Simulation summary

Q: What does LAK on r2SCAN geometries give for an O atom (bonded to 3 In; to 4 In without the defect; 2.51 Å from the defect) at an O vacancy (charge 0; the missing O was bonded to 3 In; nearest metals In at 1.7 Å, In at 1.8 Å, In at 2.1 Å, In at 3.5 Å and In at 3.8 Å) in non-crystalline In-Zn oxide of metal composition In:Zn = 5:1 (remark: such values missed their lab check; a learned potential made the glass; it may ionize in a larger cell)?
A: The ¹⁷O NMR quadrupolar coupling parameter C_Q is 3.06 MHz.

Task: estimate the r2SCAN result for an O atom (bonded to 3 In and 1 Zn; 3.75 Å from the defect) at an O vacancy with one H 2.4 Å away (charge -1; as H on metal; the missing O was bonded to 1 In and 3 Zn; the metals nearest to the vacant site are In at 1.7 Å, Zn at 1.8 Å, Zn at 2.0 Å, Zn at 2.3 Å and In at 3.3 Å) in non-crystalline In-Zn oxide of metal composition In:Zn = 1:3 (remark: such values missed their lab check; a learned potential made the glass; it may ionize in a larger cell; metals trap two of the electrons, and in HSE06 such forms are almost never as stable as charge +1).
Answer: ¹⁷O NMR quadrupolar coupling parameter C_Q -2.18 MHz and EFG asymmetry parameter η 0.78

Task: estimate the HSE06 on r2SCAN geometries result for an O atom (bonded to 2 In and 1 Ga at 1.88 to 2.16 Å) in amorphous In-Ga oxide (In:Ga = 1:2) (defect-free, quenched sample 5) (remark: such values missed their lab check; a learned potential made the glass).
Answer: ¹⁷O NMR quadrupolar coupling parameter C_Q 4.45 MHz

Q: What does HSE06 on r2SCAN geometries give for an O atom (bonded to 3 Ga at 1.84 to 1.87 Å) in Ga2O3 (amorphous) (defect-free, quenched sample 6) (remark: such values missed their lab check; a learned potential made the glass)?
A: The ¹⁷O NMR quadrupolar coupling parameter C_Q is 5.14 MHz.

Task: estimate the HSE06 on r2SCAN geometries result for an O atom (bonded to 2 In and 2 Zn; 2.66 Å from the defect) at an O vacancy holding two H (charge 0; as two H on metals; the missing O was bonded to 3 In and 1 Zn; nearest metals In at 2.0 Å, Zn at 2.3 Å, In at 2.5 Å, In at 2.5 Å and Zn at 2.6 Å) in amorphous InGaZnO_x (In/Ga/Zn molar ratio 2/1/3) (remark: such values missed their lab check; a learned potential made the glass).
Answer: ¹⁷O NMR quadrupolar coupling parameter C_Q 1.41 MHz

Task: estimate the r2SCAN result for an O atom (bonded to 2 In and 2 Ga; to 1 In and 2 Ga without the defect; 3.36 Å from the defect) at an O vacancy holding one H (charge -1; as H on metal; the missing O was bonded to 1 In and 2 Ga; nearest metals In at 1.8 Å, Ga at 1.8 Å, Ga at 2.4 Å, Ga at 3.2 Å and Ga at 3.3 Å) in amorphous In-Ga-Zn oxide (In:Ga:Zn = 1:4:1) (remark: such values missed their lab check; a learned potential made the glass; metals trap two of the electrons, and in HSE06 such forms are almost never as stable as charge +1).
Answer: ¹⁷O NMR quadrupolar coupling parameter C_Q 2.87 MHz and EFG asymmetry parameter η 0.36

Task: estimate the HSE06 on r2SCAN geometries result for an O atom (bonded to 3 In and 1 Ga at 2.00 to 2.31 Å) in non-crystalline In-Ga oxide of metal composition In:Ga = 2:1 (defect-free, quenched sample 3) (remark: such values missed their lab check; a learned potential made the glass).
Answer: ¹⁷O NMR quadrupolar coupling parameter C_Q -1.70 MHz

Task: estimate the HSE06 on r2SCAN geometries result for an O atom (bonded to 2 Ga and 1 Zn; 3.36 Å from the defect) at interstitial H (charge +1; as a hydroxyl; nearest metals Zn at 2.3 Å, Ga at 2.3 Å, Zn at 2.4 Å, Ga at 2.6 Å and Ga at 2.6 Å) in non-crystalline Ga-Zn oxide of metal composition Ga:Zn = 1:1 (remark: such values missed their lab check; a learned potential made the glass).
Answer: ¹⁷O NMR quadrupolar coupling parameter C_Q 4.90 MHz

Task: estimate the LAK on r2SCAN geometries result for an O atom (bonded to 4 In; 2.93 Å from the defect) at two interstitial H from a split H2 (charge 0; as one H on metal and a hydroxyl; the metals nearest to either H are In at 1.8 Å, Ga at 2.3 Å, In at 2.7 Å, In at 2.7 Å and In at 2.8 Å) in amorphous In-Ga oxide (In:Ga = 1:1) (remark: such values missed their lab check; a learned potential made the glass; the sign means little, as η is near 1).
Answer: ¹⁷O NMR quadrupolar coupling parameter C_Q -1.45 MHz

Q: What does HSE06 on r2SCAN geometries give for an O atom (bonded to 3 Ga; 3.17 Å from the defect) at interstitial H (charge -1; as H on metal; nearest metals Ga at 1.7 Å, Zn at 1.7 Å, Ga at 3.0 Å, Ga at 3.1 Å and Ga at 3.2 Å) in non-crystalline Ga-Zn oxide of metal composition Ga:Zn = 5:1 (remark: such values missed their lab check; a learned potential made the glass; usually not the lowest form at this charge; includes a lasting rearrangement of the glass)?
A: The ¹⁷O NMR quadrupolar coupling parameter C_Q is 5.10 MHz.

Task: estimate the HSE06 on r2SCAN geometries result for an O atom (bonded to 2 In, 1 Ga and 1 Zn; 3.99 Å from the defect) at interstitial H (charge -1; as a hydroxyl; nearest metals In at 2.7 Å, In at 2.7 Å, In at 2.7 Å, In at 2.8 Å and Ga at 3.1 Å) in amorphous InGaZnO_x (In/Ga/Zn molar ratio 3/1/1) (remark: such values missed their lab check; a learned potential made the glass; metals trap two of the electrons, and in HSE06 such forms are almost never as stable as charge +1; includes a lasting rearrangement of the glass).
Answer: ¹⁷O NMR quadrupolar coupling parameter C_Q 1.83 MHz

Task: estimate the HSE06 on r2SCAN geometries result for an O atom (bonded to 2 In and 2 Zn; 2.61 Å from the defect) (the lower in coupling of 2 such) at interstitial H (charge -1; as H on metal; nearest metals In at 1.9 Å, In at 2.0 Å, Zn at 2.3 Å, Zn at 2.8 Å and In at 3.2 Å) in amorphous In-Ga-Zn oxide (In:Ga:Zn = 3:1:2) (remark: such values missed their lab check; a learned potential made the glass; usually not the lowest form at this charge).
Answer: ¹⁷O NMR quadrupolar coupling parameter C_Q -2.08 MHz

Task: estimate the LAK on r2SCAN geometries result for an O atom (bonded to 1 Ga and 2 Zn; 2.57 Å from the defect) at an O vacancy (charge +2; the missing O was bonded to 2 Ga and 2 Zn; nearest metals Zn at 2.1 Å, Ga at 2.5 Å, Ga at 2.6 Å, Ga at 2.6 Å and Zn at 2.7 Å) in non-crystalline Ga-Zn oxide of metal composition Ga:Zn = 1:2 (remark: such values missed their lab check; a learned potential made the glass).
Answer: ¹⁷O NMR quadrupolar coupling parameter C_Q 4.72 MHz

Q: What does HSE06 on r2SCAN geometries give for an O atom (of a hydroxyl; neighbours Zn at 1.97 Å (which has 4 O), Zn at 2.19 Å (5 O); H at 0.976 Å; 0.98 Å from the defect) at interstitial H (charge -1; as a hydroxyl; nearest metals Zn at 2.4 Å, Zn at 2.5 Å, Zn at 2.5 Å, Zn at 2.5 Å and In at 3.1 Å) in non-crystalline In-Zn oxide of metal composition In:Zn = 1:2 (remark: such values missed their lab check; a learned potential made the glass; it may ionize in a larger cell; metals trap two of the electrons, and in HSE06 such forms are almost never as stable as charge +1; includes a lasting rearrangement of the glass)?
A: The ¹⁷O NMR quadrupolar coupling parameter C_Q is -5.53 MHz and the EFG asymmetry parameter η is 0.70.

Task: estimate the HSE06 on r2SCAN geometries result for an O atom (bonded to 1 In, 1 Ga and 1 Zn; 2.61 Å from the defect) at interstitial H (charge -1; as H on metal; nearest metals In at 1.8 Å, In at 2.2 Å, Zn at 2.8 Å, In at 3.2 Å and Ga at 3.4 Å) in amorphous InGaZnO_x (In/Ga/Zn molar ratio 3/2/1) (remark: such values missed their lab check; a learned potential made the glass; usually not the lowest form at this charge).
Answer: ¹⁷O NMR quadrupolar coupling parameter C_Q 5.90 MHz

Q: What does r2SCAN give for an O atom (bonded to 1 Ga and 2 Zn; 2.85 Å from the defect) at interstitial H (charge -1; as H on metal; nearest metals Zn at 1.5 Å, Zn at 2.0 Å, Zn at 2.7 Å, Zn at 2.8 Å and Zn at 3.0 Å) in non-crystalline Ga-Zn oxide of metal composition Ga:Zn = 1:5 (remark: such values missed their lab check; a learned potential made the glass; usually not the lowest form at this charge)?
A: The ¹⁷O NMR quadrupolar coupling parameter C_Q is 5.22 MHz and the EFG asymmetry parameter η is 0.30.